First-principles data

PtSSe (space group P-3m1), nanosheet, N = 4 layers
functional: rev-vdW-DF2
cleavage energy Ecl: 0.36 J m⁻²

HfPdSi (space group P21/m), (010) surface, 7.8 Å film
functional: rev-vdW-DF2
remark: doubtful: it includes the strain energy of another functional's geometry
specific surface energy: 2.51 J m⁻²

Co5Cu (space group P-6m2)
functional: MEAM (force field)
lowest zone-centre optic mode frequency (negative when imaginary): 68.84 cm-1

Ti2Fe3Sb2 (space group R3m)
functional: DFT-PBEsol
elastic Debye temperature θD: 473.1 K

Ni4Ga3Ge (space group R3), neutral N interstitial, 32-atom cell
functional: r2SCAN+SOC
density of electronic states g(E) within roughly 0.4 eV on either side of the Fermi level: 0.313 states/eV per atom

YRu2Ga2B (space group P4/mmm), neutral Ga vacancy, 24-atom cell, from the pure elements
functional: r2SCAN+D3(BJ)+SOC
defect formation energy: 2.68 eV

Nb5Ba2O9 (space group P4/mmm), Cs atom occupying a Ba lattice site, 1 out of 4
functional: DFT-r2SCAN
density of electronic states g(E) within roughly 0.4 eV on either side of the Fermi level: 0.181 states/eV per atom

ordered Hf0.5Ti0.5S0.5Se1.5 (space group P3m1)
functional: rVV10
density of electronic states g(E) within roughly 0.4 eV on either side of the Fermi level: 0.342 states/eV per atom